DFT results

1. Cu6 supported on H-capped Si(111), with a single H atom per top-layer Si atom, lowest-energy geometry found, no chemical reaction with the support: HSE06+D3(BJ)//r²SCAN+rVV10 (remark: the same calculation in r2SCAN+rVV10 missed its lab check; a larger cell may hold a lower, longer shape; rests on an intact structure that is metastable against reacting with the surface) Eb/n relative to isolated gas-phase atoms (positive = bound) 2.24 eV, E_frag (4 + 2 atoms, fragments adsorbed) 1.77 eV
2. supported W_6 cluster on bare m-HfO2(-111), lowest-energy geometry found, no chemical reaction with the support: HSE06+D3(BJ)//r²SCAN+rVV10 (remark: the same calculation in r2SCAN+rVV10 missed its lab check; the program warned about an electronic state) Eb/n relative to isolated gas-phase atoms (positive = bound) 5.28 eV
3. Pt_5 on clean MgO(100), lowest-energy geometry found, no chemical reaction with the support: rev-vdW-DF2 (remark: the same calculation in r2SCAN+rVV10 missed its lab check; the program warned about an electronic state) Eb/n relative to isolated gas-phase atoms (positive = bound) 4.01 eV
4. a 3-atom In cluster on a free monolayer of MoS2, with one top S in 16 missing, lowest form found, unreacted with the surface: PBEsol (remark: the same calculation in r2SCAN+rVV10 missed its lab check; a much lower form may have been missed; the flat form isn't level) Eb/n relative to isolated gas-phase atoms (positive = bound) 2.42 eV
5. 4-atom Sn cluster on the Cu(100) surface, lowest-energy geometry found, no chemical reaction with the support: PBEsol (remark: the same calculation in r2SCAN+rVV10 missed its lab check; the program warned about an electronic state) Eb/n relative to isolated gas-phase atoms (positive = bound) 4.30 eV
6. a 2-atom W cluster on α-cristobalite SiO2(101) with 4.9 NH2 per nm², lowest form found, unreacted with the surface: HSE06+D3(BJ)//r²SCAN+rVV10 (remark: the same calculation in r2SCAN+rVV10 missed its lab check; rests on an intact structure that is metastable against reacting with the surface; the surface is metastable, as it has a lower form) Eb/n relative to isolated gas-phase atoms (positive = bound) 2.77 eV
7. Sn_5 cluster on hydroxylated α-Al2O3(0001) with 15.3 bridging OH groups per nm², lowest-energy geometry found, no chemical reaction with the support: PBEsol (remark: the same calculation in r2SCAN+rVV10 missed its lab check; the program warned about an electronic state) Eb/n relative to isolated gas-phase atoms (positive = bound) 2.86 eV
8. a 2-atom Pt cluster on Ru(0001), with a full layer of H in fcc hollows, lowest form found, including any reaction with the surface: PBEsol (remark: the same calculation in r2SCAN+rVV10 missed its lab check; it reacts with the surface, and a lower structure may well be missing; the program warned about an electronic state) Eb/n relative to isolated gas-phase atoms (positive = bound) 5.54 eV
9. 2-atom Sn cluster on the Ta(110) surface, lowest-energy geometry found, no chemical reaction with the support: PBEsol (remark: the same calculation in r2SCAN+rVV10 missed its lab check; the program warned about an electronic state) Eb/n relative to isolated gas-phase atoms (positive = bound) 4.54 eV
10. supported Pt_6 cluster on bare WC(0001), W-terminated, lowest-energy geometry found, no chemical reaction with the support: PBEsol (remark: the same calculation in r2SCAN+rVV10 missed its lab check; a larger cell may hold a lower, longer shape; the program warned about an electronic state) Eb/n relative to isolated gas-phase atoms (positive = bound) 7.15 eV